| formula | case | theory | remark | log10 of the upper limit to the high-pressure-limit rate constant (s⁻¹) at 200 °C | log10 of the upper limit to the high-pressure-limit rate constant (s⁻¹) at 300 °C | log10 of the upper limit to the high-pressure-limit rate constant (s⁻¹) at 400 °C |
|---|---|---|---|---|---|---|
| gas-phase reaction [ZnH(SMe)]2 → 2 ZnH(SMe) | - | a collision-limit estimate on ωB97M-V//PBE0-D3(BJ) | not checked against measurements | 6.4 | 8.5 | 10.0 |
| gas-phase reaction NbCl4Br → NbCl4 + Br | - | a collision-limit estimate on ωB97M-V//PBE0-D3(BJ) | not checked against measurements | -4.1 | -0.4 | 2.1 |
| gas-phase reaction Cu(acnac)2 → Cu(acnac) + acnac | acnac: 4-methylamino-3-penten-2-onato | a collision-limit estimate on r²SCAN-D4//PBE0-D3(BJ) | not checked against measurements | -12.2 | -6.4 | -2.4 |
| gas-phase reaction PMe2(OiPr) → PMe2 + OiPr | - | a collision-limit estimate on PBE0-D3(BJ) | not checked against measurements | -17.8 | -11.3 | -6.7 |